Calculated properties

LaHfNO2 in Pmma / PBE / ΔE_f: -2.7 eV atom⁻¹